## Al monovacancy on the mixed Al–Cu termination of C2/m CuAl(100), ideal cut, lowest-energy termination, cell with β = 125°
DFT (r2SCAN) results
remark: this method missed its lab check on pure metals' adatoms; its lowest form is Al vacancy plus Cu vacancy plus Cu adatom; this ideal face wouldn't be stable in equilibrium
saddle-point energy for migration across [0-10] relative to the path's lowest metastable state: 1.58 eV
energy difference ΔE (saddle point minus unreconstructed defect) for the path across [0-10]: 1.58 eV

## Ti vacancy on Si-terminated C49 TiSi2(021), ideal cut
RPBE results
remark: the same calculation in r2SCAN missed its lab check on pure metals' adatoms; its lowest form is Si vacancy plus Ti vacancy plus Si adatom; a lower path may exist; another, rearranged cut of this plane is lower; this ideal face wouldn't be stable in equilibrium
saddle-point energy for migration across [100] relative to the path's lowest metastable state: 2.32 eV
energy difference ΔE (saddle point minus unreconstructed defect) for the path across [100]: 2.32 eV

## Pd2Al3 [P-3m1], Pd on Al's site paired with one Al vacancy
RPBE results
remark: the same calculation in r2SCAN missed its lab check on diffusion in compounds; its lowest form is 2 × Al vacancy plus Pd interstitial; a lower path may exist
migration barrier along the c axis relative to the lowest metastable state on the path: 0.96 eV
saddle-point energy relative to the unreconstructed defect, along c: 0.79 eV

## nickel adatom on the mixed aluminum–nickel termination of CsCl-type NiAl(211), ideal cut
DFT-PBEsol results
remark: the same calculation in r2SCAN missed its lab check on pure metals' adatoms; its lowest form is Ni on Al's site plus Al adatom
saddle-point energy for migration across [01-1] relative to the path's lowest metastable state: 0.51 eV

## single calcium atom adsorbed on the Ca/Si-terminated (11-20) facet of R-3m-structured CaSi$_2$, top atoms shifted to the lowest form found in the cut's own cell
RPBE results
remark: the same calculation in r2SCAN missed its lab check on pure metals' adatoms; its lowest form is Si vacancy plus Si adatom plus Ca adatom; a lower path may exist; may include the magnetism of the slab's underside; uses lower magnetic states in which it wasn't relaxed; this form of the face wouldn't be stable in equilibrium
saddle-point energy for migration across [1-10] relative to the path's lowest metastable state: 1.02 eV
energy difference ΔE (saddle point minus unreconstructed defect) for the path across [1-10]: 1.12 eV

## single Ti vacancy on Si-terminated TiSi(100) (FeB type), ideal cut, lowest-energy termination
DFT-PBEsol results
remark: the same calculation in r2SCAN missed its lab check on pure metals' adatoms; its lowest form is Si vacancy plus Ti vacancy plus Si adatom; a lower path may exist; a lower form of the defect may exist; uses lower magnetic states in which it wasn't relaxed; this ideal face wouldn't be stable in equilibrium
saddle-point energy for migration across [010] relative to the path's lowest metastable state: 3.62 eV
energy difference ΔE (saddle point minus unreconstructed defect) for the path across [010]: 3.21 eV

## ScSi (scandium monosilicide) [#63], complex of one Si atom on an Sc site and one Sc vacancy
DFT (r2SCAN) results
remark: this method missed its lab check on diffusion in compounds; its lowest form is 2 × Sc vacancy plus Si interstitial; a lower path may exist
migration energy along b, referenced to the lowest-energy metastable state on the migration path: 1.99 eV
E$_{sp}$ − E$_{unrec}$ (∥ b), saddle point minus unreconstructed defect: 2.04 eV
migration barrier along c: 1.78 eV
E$_a$ of diffusion along [001], formation energy included, stoichiometric material at 300 °C: 6.60 eV
migration barrier along the c axis relative to the lowest metastable state on the path: 1.66 eV
saddle-point energy relative to the unreconstructed defect, along c: 1.72 eV